First-principles data

| Crystal | System | Theory | Remark | Result |
|---|---|---|---|---|
| N2H4 adsorbed on the Mo(110) surface with 2.3 preadsorbed EtCp ligands per nm² | supercell area of 1.75 nm² | RPBE//rev-vdW-DF2 | the same calculation in rev-vdW-DF2 missed its lab check on clean surfaces | adsorption energy E_ads (negative = bound) -0.02 eV |
| corundum (aluminum(III) oxide) | carbon replacing oxygen, spin state with total moment 0 μB for defect charge +6 and 1 μB for defect charge +5, metastable form of the defect at charge +6 | DD-r2SCAN | it has rearranged away from the named sites; one charge is never the lowest (negative U); the same atoms are lower as another defect; an unsure charge correction | (5+/6+) transition level above the valence band 2.00 eV; (5+/6+) transition level below the conduction band 8.15 eV |
| antiparallel bilayer of GaSe-type AlSe on SnS2 sliding from AbC AccA to AbC BaaB stacking | atomic planes listed from the bottom, A/B/C for anions, layers strained to share one in-plane unit cell | LDA | not checked against measurements; the LDA lacks long-range dispersion | interlayer binding energy (in AbC AccA stacking) 9.86 meV/Å² |
| the aqueous oxidation of the Ge-Si bond of GeH(SiH3)(OH)-SiH3 (a cluster model of SiGe) by ClO⁻ | 3 further explicit waters, etchant at 1 mol/L, multistep oxidation | PBE0-D3(BJ)/SMD//B3LYP-D4 | this method missed its lab check; only the oxidant's O transfer was searched, and its Cl transfer may be much faster; ωB97M-V's barriers for Ge and SiGe are far above those from measured etch rates | Gibbs energy of activation at 25 °C taken as the largest increase from the reactants or any preceding minimum 40.9 kJ mol⁻¹; log10 of the Eyring rate constant per bond (s⁻¹) at 25 °C and 1 M etchant 5.6 |
| an O vacancy near the interface of HfO2 on GaN(0001) | 0.8 Å into the amorphous HfO2 from interface 1, the Ga face, (0001), of GaN against HfO2, at a site bonded to 1 Ga + 2 Hf, Fermi level at the VBM of GaN, against O2 molecules | HSE06 | one site in one model; includes a wider rearrangement of the stack; not converged with the cell's size; not checked against measurements | defect formation energy in charge state +1 2.82 eV; defect formation energy in charge state 0 4.84 eV |
| fcc Ir symmetric tilt Σ5 (310)/[001] GB with O solute | A = 0.94 nm² per solute | PBEsol | only its sign in r2SCAN was checked against measurements | Rice-Wang change in work of separation per solute atom, solute at its most stable site on either fracture surface (negative if embrittling) -2.91 eV |
| slab of Ge(110) whose top-layer atoms are each capped with one H | etch step (*Ge)(*GeH)2GeI + HI(g) → (*GeH)2GeI2 + *GeH (HI breaking the Ge-Ge back bond), cell area 1.36 nm² | HSE06-D3(BJ)//r2SCAN+rVV10 | r2SCAN+rVV10 missed its lab check on barriers; other bonds change too | E_act (adsorbed reactants → TS) 1.92 eV; transition-state energy relative to the separated reactants 1.65 eV; reverse barrier 1.93 eV; overall energy barrier (largest rise from any state to a later one) 1.92 eV |
| the gas-phase dissociation Fe(CO)4(PMe3) → Fe(CO)3(PMe3) + CO | - | r2SCAN-D4//ωB97X-D3(BJ) | not checked against measurements; the double hybrid and the other functionals disagree; a ground state's spin is unsure | D_0 2.15 eV |